DFT results

crystal; symmetry; functional; result
Sc2ZrCu; P4/mmm; r²SCAN; "elastic constant (C11) 140 GPa; elastic constant (C12) 44.3 GPa; elastic constant (C13) 59.5 GPa; elastic constant (C33) 114 GPa; elastic constant (C44) 50.1 GPa; elastic constant (C66) 29.9 GPa"
Na₂HoErS₄; No. 10; r²SCAN; "hole mass (along a) 0.71 m_e; hole mass (along b) 0.71 m_e; hole mass (normal to the ab plane) 3.3 m_e"
La2CuSi; Amm2; r²SCAN; "interband ε2 (0.5 eV) 47; interband ε2 (0.75 eV) 45; interband ε2 (1 eV) 33; interband ε2 (1.25 eV) 25; interband ε2 (1.5 eV) 21; interband ε2 (2 eV) 20"
LaAgO2; P63/mmc; r²SCAN shifted to the HSE06 gap; "refractive index at 589 nm (across c) 2.16; refractive index at 589 nm (along c) 2.08"